First-principles data

Within r²SCAN+rVV10, the etch step (*Si)GeCl3 → *SiCl + GeCl2(g) (GeCl2 leaving) on H-terminated Si(111) (one H per surface Si atom) (supercell cross-section 1.15 nm²) is found to have a length of the new Si-Cl bond in the product of 2.09 Å.
The etch step (*O)2(*S)SiF + HCl(g) → (*O)(*S)SiClF + *OH (HCl breaking the Si-O back bond; S in place of one of the site's O neighbours) on hydroxylated α-cristobalite SiO₂(101) with 4.9 single silanols per nm² (1.63 nm^2 surface supercell) was studied in r²SCAN+rVV10, where its length of the new Si-Cl bond in the product equals 2.04 Å and its length of the new O-H bond in the product equals 0.96 Å.